DFT results

We ran r2SCAN+rVV10 on Y7IrBr12 (R-3) and found that its mean net atomic charge of Y from Bader analysis is 1.81 e, its mean net atomic charge of Ir from Bader analysis is -3.49 e and its mean net atomic charge of Br from Bader analysis is -0.77 e.
We ran DFT (r2SCAN) on Mg₄Rh₂SiSn (P-6m2, No. 187) and found that its mean net atomic charge of Mg from Bader analysis is 1.53 e, its mean net atomic charge of Rh from Bader analysis is -2.61 e, its mean net atomic charge of Sn from Bader analysis is -0.34 e and its mean net atomic charge of Si from Bader analysis is -0.55 e.
When Ag3VO4 (I-42m) is calculated with DFT (r2SCAN), the mean net atomic charge of Ag from Bader analysis is 0.69 e, the mean net atomic charge of V from Bader analysis is 2.22 e and the mean net atomic charge of O from Bader analysis is -1.07 e.
We ran DFT (r2SCAN) on Ag₅Ga₄In₂ (C2/m, No. 12) and found that its mean net atomic charge of Ag from Bader analysis is -0.18 e, its mean net atomic charge of In from Bader analysis is 0.33 e and its mean net atomic charge of Ga from Bader analysis is 0.06 e.